| compound | space group | method | reflectance at 450 nm [%] | reflectance at 550 nm [%] | reflectance at 633 nm [%] | reflectance at 650 nm [%] |
|---|---|---|---|---|---|---|
| orthorhombic YScIr2Ga4 intermetallic | Amm2 | r²SCAN | 47 | 52 | 58 | 58 |
| orthorhombic CuZn2 intermetallic | Pnma | r²SCAN | 59 | 36 | 75 | 77 |